Computed values

| Compound | Symmetry | Method | Free-carrier plasma frequency [eV] | Root mean square (RMS) electron velocity on the Fermi surface [×10⁵ m/s] | ρλ [×10⁻¹⁶ Ω m²] | Lowest Drude plasma frequency [eV] | Largest principal plasma frequency [eV] | Product of bulk resistivity and mean free path (ρ0λ) along the optimal axis [×10⁻¹⁶ Ω m²] |
|---|---|---|---|---|---|---|---|---|
| Sr2Rh4BiAs3 | P-4m2, no. 115 | DFT (r2SCAN) | 3.66 | 4.45 | 17.0 | 2.74 | 4.04 | 13.5 |
| Sc3Pt4Zn | P4/mmm | DFT (r2SCAN) | 5.60 | 7.25 | 11.7 | 2.74 | 6.58 | 8.51 |
| ZrFeAs | I4/mmm, no. 139 | DFT (r2SCAN) | 3.36 | 4.32 | 19.8 | 3.10 | 3.48 | 18.9 |
| Pd2Ag5 | C2/m, no. 12 | DFT (r2SCAN) | 6.57 | 10.4 | 12.3 | 5.93 | 7.13 | 10.8 |
| FeNi4Pt7 | P-1, no. 2 | DFT (r2SCAN) | 4.26 | 3.46 | 11.7 | 3.90 | 4.72 | 10.1 |
| TiV2Cr | P4/mmm, no. 123 | DFT (r2SCAN) | 4.94 | 3.36 | 7.51 | 4.42 | 5.18 | 6.72 |
| TiV2C3 | C2/m, no. 12 | DFT (r2SCAN) | 4.46 | 3.94 | 10.4 | 4.23 | 4.86 | 8.79 |
| Mg3Ni4In | P4/mmm, no. 123 | DFT (r2SCAN) | 5.58 | 5.68 | 11.1 | 5.37 | 5.68 | 10.9 |